monoclinic As2Se3 in P21/c, interstitial Ti by HSE06 hybrid DFT → nearest-neighbor Ti-Se distance (charge state +3) 2.45 Å, nearest-neighbor Ti-Se distance (charge state +2) 2.64 Å, nearest-neighbor Ti-Se distance (charge state 0) 2.40 Å, nearest-neighbor Ti-Se distance (charge state -2) 2.42 Å
Ti solute at a Σ17 [001](410) symmetric tilt GB in fcc Cu, areal solute density 1/0.79 nm⁻² by DFT (PBEsol) (remark: the same calculation in r2SCAN missed its lab check) → solute binding energy at the most stable site relative to a substitutional site in bulk Cu, negative if bound -0.81 eV
elementary step C$_{2}$H$_{6}$* + * → C$_{2}$H$_{5}$* + H* on NiSi$_{2}$(111) with Si termination by rev-vdW-DF2 (remark: this method missed its lab check) → activation energy from the adsorbed reactant 1.51 eV, TS energy vs. gas-phase reactant 1.31 eV
wurtzite-structure AlN with 16.7% of its cation sites occupied by Y, (0001) growth plane, -3% biaxial strain, one quasi-random Al$_{40}$Y$_{8}$N$_{48}$ simulation cell, free of domain walls by DFT-LDA (remark: not checked against measurements) → elastic constant C$_{11}$ 339 GPa, elastic constant C$_{12}$ 170 GPa, elastic constant C$_{13}$ 132 GPa, elastic constant C$_{33}$ 343 GPa, elastic constant C$_{44}$ 73 GPa
the gas-phase dissociation Fe(CO)3(NMe3) → Fe(CO)3 + NMe3 by PBE0-D3(BJ)//ωB97X-D3(BJ) (remark: not checked against measurements) → bond dissociation energy at 0 K 1.37 eV
amorphous In-Ga-Zn-O (In:Ga:Zn = 1:3:6), O atom (neighbours Ga at 1.80 Å (which has 4 O), Zn at 1.93 Å (4 O), Zn at 1.99 Å (4 O); 3.05 Å from the defect) at interstitial H (charge -1; as H on metal; nearest metals Ga at 1.6 Å, Zn at 2.0 Å, Zn at 2.1 Å, Zn at 3.2 Å and Zn at 3.3 Å) by LAK on r2SCAN geometries (remark: such values missed their lab check; a learned potential made the glass; usually not the lowest form at this charge) → C_Q (e²qQ/h) of ¹⁷O 4.49 MHz, quadrupole asymmetry parameter η 0.77
amorphous Si3N4 with 4.3 NH2 and 4.3 NH per nm², carrying the product of Ru(dmbd)(CO)3 → Ru(dmbd)(CO)2* + CO, reaction Ru(dmbd)(CO)2* + H2 → Ru(dmbd)(CO)2(H2) (which leaves the surface), in-plane cell area 1.16 nm², pressure of the gas 10 Pa by transition-state theory on r2SCAN+rVV10 (remark: not checked against measurements; its edge-sharing tetrahedra may be unusually reactive; one patch of a glass that a learned potential made; the slab has a lower form) → log10 k in s⁻¹ for the product desorption step at 250 °C 12.4, decadic logarithm of the reaction probability per incident molecule at 250 °C -10.1
SiO$_{2}$ (amorphous, Si-CH$_{3}$ surface density 4.1/nm²), reaction HfCl4 → HfCl3* + Cl* (opening one of the surface's Si-O bonds), in-plane cell area 1.45 nm², pressure of the gas 10 Pa by transition-state theory on rev-vdW-DF2//r2SCAN+rVV10 (remark: this method missed its lab check on sticking probabilities; an unconfirmed saddle; may include the release of crowding strain; one patch of a glass that a learned potential made; the slab may have a lower form; with estimated vibrations) → k$_{B}$ T² d ln k/dT for the reaction from the adsorbed state at 250 °C 1.82 eV, log10 of the forward rate constant from the adsorbed state (s⁻¹) at 250 °C -4.3, log10 k$_{r}$ (reverse reaction, k$_{r}$ in s⁻¹) at 250 °C -9.7, decadic logarithm of the reaction probability per incident molecule at 250 °C -14.8